First-principles data

Crystal, Functional, Remark, Result
interface between ruthenium aluminide (110) and Ca-terminated calcium zirconate (010) (orthorhombic perovskite type), r²SCAN+rVV10, this method failed a lab check: a work of adhesion's change between two substrates, work of separation 1.16 J/m²; work of adhesion (at most twice the metal's surface energy) 1.16 J/m²; contact angle 125 degrees
"In0.125Al0.3125Ga0.5625As/ZnxCd1−xSe (x = 0.75), pseudomorphic on Ge(110)", HSE06 + SOC, -, hole barrier from the first layer into the second 0.760 eV; calculated first layer's gap 1.58 eV; calculated second layer's gap 1.98 eV